We ran PBEsol+DMFT on neutral V_Mn in a sheet of MnCrSe₄ (36-atom cell) and found that its long-time d-shell moment in the paramagnet (maximum over sites) is 3.112 μB and its largest instantaneous d-shell magnetic moment is 3.352 μB.
We ran PBEsol+DMFT on the (110) surface of CoCuAl2 (Fm-3m) (10.2 Å film) and found that its long-time d-shell moment in the paramagnet (maximum over sites) is 0.343 μB, its largest instantaneous d-shell magnetic moment is 1.363 μB and its quasiparticle mass renormalization is 1.416.
We ran PBEsol+DMFT on a 2D sheet of CdI2-type CoBr₂ (2 layers) and found that its long-time d-shell moment in the paramagnet (maximum over sites) is 2.879 μB and its largest instantaneous d-shell magnetic moment is 2.901 μB.
When Ni₄Pt (#87) is calculated with PBEsol+DMFT, the long-time d-shell moment in the paramagnet (maximum over sites) is 0.331 μB and the largest instantaneous d-shell magnetic moment is 1.052 μB.
When Se_S (next to 4 Ni) in Ni₅CoS₈ (#216) (12.5% Se) is calculated with PBEsol+DMFT, the long-time d-shell moment in the paramagnet (maximum over sites) is 0.273 μB and the largest instantaneous d-shell magnetic moment is 1.557 μB.
When Co substituting for Mn in Cu2InMnSe4 (I-42m) (1 in 4) is calculated with PBEsol+DMFT, the long-time d-shell moment in the paramagnet (maximum over sites) is 4.382 μB and the largest instantaneous d-shell magnetic moment is 4.442 μB.
When Te_Si in C40 CrSi₂ (#180) (1 in 18) is calculated with PBEsol+DMFT, the long-time d-shell moment in the paramagnet (maximum over sites) is 0.344 μB and the largest instantaneous d-shell magnetic moment is 1.879 μB.
We ran PBEsol+DMFT on the (110) GaFeRuHf surface (#216) (8.6 Å film) and found that its long-time d-shell moment in the paramagnet (maximum over sites) is 2.054 μB and its largest instantaneous d-shell magnetic moment is 2.431 μB.
We ran PBEsol+DMFT on Co_Pd in Sn₄Pd₂Sb (#166) (1 in 8) and found that its long-time d-shell moment in the paramagnet (maximum over sites) is 0.228 μB and its largest instantaneous d-shell magnetic moment is 1.379 μB.
When the (110) Cu₂NiPd₃ surface (#123) (6.2 Å film) is calculated with PBEsol+DMFT, the long-time d-shell moment in the paramagnet (maximum over sites) is 0.934 μB and the largest instantaneous d-shell magnetic moment is 1.047 μB.
When La2Pd2Zn (C2/m) is calculated with PBEsol+DMFT, the long-time d-shell moment in the paramagnet (maximum over sites) is 0.016 μB, the largest instantaneous d-shell magnetic moment is 0.723 μB and the quasiparticle mass renormalization is 1.005.
When a neutral S interstitial in PVS4 (P-1) (36-atom cell) is calculated with PBEsol+DMFT, the long-time d-shell moment in the paramagnet (maximum over sites) is 1.404 μB and the largest instantaneous d-shell magnetic moment is 2.162 μB.
We ran PBEsol+DMFT on PbCoIrMn (#44) and found that its long-time d-shell moment in the paramagnet (maximum over sites) is 3.767 μB and its largest instantaneous d-shell magnetic moment is 3.888 μB.
When Zr2WCr3 (R-3m) is calculated with PBEsol+DMFT, the long-time d-shell moment in the paramagnet (maximum over sites) is 0.211 μB, the largest instantaneous d-shell magnetic moment is 2.071 μB and the quasiparticle mass renormalization is 1.221.
When PdSe₂ (#205) is calculated with PBEsol+DMFT, the long-time d-shell moment in the paramagnet (maximum over sites) is 0.091 μB, the largest instantaneous d-shell magnetic moment is 0.894 μB and the quasiparticle mass renormalization is 1.106.
We ran PBEsol+DMFT on Ni₄YSb₂ (#136) and found that its long-time d-shell moment in the paramagnet (maximum over sites) is 0.115 μB, its largest instantaneous d-shell magnetic moment is 0.982 μB and its quasiparticle mass renormalization is 1.516.